DFT results

Pd5Ti3 [P4/mmm, #123] was studied in r²SCAN, where its colour CIELAB (L*) equals 76, its colour CIELAB (a*) equals -3, its colour CIELAB (b*) equals 1 and its colour CIELAB (C*) equals 3. Within r²SCAN+rVV10, AsInMg [R-3m, #166] is found to have a colour CIELAB (L*) of 77, a colour CIELAB (a*) of -3, a colour CIELAB (b*) of 0.00 and a colour CIELAB (C*) of 3. Ca3MgZn4 [P4/mmm, #123] was studied in r²SCAN, where its colour CIELAB (L*) equals 83, its colour CIELAB (a*) equals 5, its colour CIELAB (b*) equals -2 and its colour CIELAB (C*) equals 5. CaGa12Pt6 [R-3m, #166] was studied in r²SCAN, where its colour CIELAB (L*) equals 81, its colour CIELAB (a*) equals 1, its colour CIELAB (b*) equals 0.00 and its colour CIELAB (C*) equals 1. Within r²SCAN, AgLa3Pd8 [R3m, #160] is found to have a colour CIELAB (L*) of 77, a colour CIELAB (a*) of 1, a colour CIELAB (b*) of 0.00 and a colour CIELAB (C*) of 1. Ag5Ba2Zn4 [C2/m, #12] was studied in r²SCAN, where its colour CIELAB (L*) equals 84, its colour CIELAB (a*) equals 0.00, its colour CIELAB (b*) equals 4 and its colour CIELAB (C*) equals 4. Within r²SCAN, L11 CoPt [R-3m] is found to have a colour CIELAB (L*) of 86, a colour CIELAB (a*) of 0.00, a colour CIELAB (b*) of 3 and a colour CIELAB (C*) of 3. TaW3 [Immm, #71] was studied in r²SCAN, where its colour CIELAB (L*) equals 79, its colour CIELAB (a*) equals 2, its colour CIELAB (b*) equals 3 and its colour CIELAB (C*) equals 3. Ba3Ga4Sn4 [Immm, #71] was studied in r²SCAN, where its colour CIELAB (L*) equals 77, its colour CIELAB (a*) equals -2, its colour CIELAB (b*) equals 0.00 and its colour CIELAB (C*) equals 2. Within r²SCAN, PSc2Tl [R-3m, #166] is found to have a colour CIELAB (L*) of 73, a colour CIELAB (a*) of 2, a colour CIELAB (b*) of 1 and a colour CIELAB (C*) of 2. Within r²SCAN, SrLaCuSi3 [Fmmm] is found to have a colour CIELAB (L*) of 72, a colour CIELAB (a*) of 0.00, a colour CIELAB (b*) of 2 and a colour CIELAB (C*) of 2. NbTaTiW [F-43m, #216] was studied in r²SCAN, where its colour CIELAB (L*) equals 75, its colour CIELAB (a*) equals 1, its colour CIELAB (b*) equals -1 and its colour CIELAB (C*) equals 1. NbNiTe5 [Cmcm, #63] was studied in r²SCAN+rVV10, where its colour CIELAB (L*) equals 73, its colour CIELAB (a*) equals 2, its colour CIELAB (b*) equals 4 and its colour CIELAB (C*) equals 4. Sc4AuC2Bi [P-6m2] was studied in r²SCAN, where its colour CIELAB (L*) equals 74, its colour CIELAB (a*) equals -2, its colour CIELAB (b*) equals -2 and its colour CIELAB (C*) equals 3. IrAuZn2 [I4/mmm] was studied in r²SCAN, where its colour CIELAB (L*) equals 80, its colour CIELAB (a*) equals 0.00, its colour CIELAB (b*) equals 7 and its colour CIELAB (C*) equals 7. Ga3Ni2Sr3 [Cmcm, #63] was studied in r²SCAN, where its colour CIELAB (L*) equals 79, its colour CIELAB (a*) equals 0.00, its colour CIELAB (b*) equals 7 and its colour CIELAB (C*) equals 7. AlSb2O6 [P321] was studied in r²SCAN, where its colour CIELAB (L*) equals 40, its colour CIELAB (a*) equals -13, its colour CIELAB (b*) equals -1 and its colour CIELAB (C*) equals 13. Within r²SCAN, AsPd5 [C2/m, #12] is found to have a colour CIELAB (L*) of 82, a colour CIELAB (a*) of 0.00, a colour CIELAB (b*) of 5 and a colour CIELAB (C*) of 5. Au2NiZn4 [I4/mmm, #139] was studied in r²SCAN, where its colour CIELAB (L*) equals 84, its colour CIELAB (a*) equals 1, its colour CIELAB (b*) equals 6 and its colour CIELAB (C*) equals 6. Al2MgPd2Sc [P-3m1, #164] was studied in r²SCAN, where its colour CIELAB (L*) equals 75, its colour CIELAB (a*) equals 11, its colour CIELAB (b*) equals 4 and its colour CIELAB (C*) equals 11. Ag6La5Y [Cmmm, #65] was studied in r²SCAN, where its colour CIELAB (L*) equals 75, its colour CIELAB (a*) equals -4, its colour CIELAB (b*) equals 3 and its colour CIELAB (C*) equals 5. NbRu3 [I4/mmm, #139] was studied in r²SCAN, where its colour CIELAB (L*) equals 86, its colour CIELAB (a*) equals -1, its colour CIELAB (b*) equals 2 and its colour CIELAB (C*) equals 3. CoGa4Zn [Ibam, #72] was studied in r²SCAN, where its colour CIELAB (L*) equals 80, its colour CIELAB (a*) equals 2, its colour CIELAB (b*) equals 0.00 and its colour CIELAB (C*) equals 2. AlPd6Sb2 [P-62m, #189] was studied in r²SCAN, where its colour CIELAB (L*) equals 82, its colour CIELAB (a*) equals -3, its colour CIELAB (b*) equals 6 and its colour CIELAB (C*) equals 6.